{"formula": "Sr2RhPtN", "sg": "P4/mmm, no. 123", "case": "As on the N site, 1 of 6 replaced", "xc": "r2SCAN+SOC", "density of states within about 0.4 eV of the Fermi level [states/eV per atom]": 0.433}
{"formula": "(010) AuCu5 surface", "sg": "Cmmm, no. 65", "case": "11.0 Å thick layer", "xc": "r2SCAN+D3(BJ)+SOC", "work function [eV]": 4.57}
{"formula": "ScGaAlN3", "sg": "Cmc21, no. 36", "case": "Mg on the Sc site, 1 of 4 replaced", "xc": "r2SCAN+D3(BJ)-ATM", "remark": "doubtful: the moment doesn't fit the electron count, so bands are partly filled on this k-mesh", "net spin moment of the cell [μB]": 0.860, "largest spin moment on one atom [μB]": 0.224}
{"formula": "CaAuZn2", "sg": "Cmcm", "case": "(010) surface, 9.9 Å film", "xc": "BEEF-vdW", "work function [eV]": 3.04}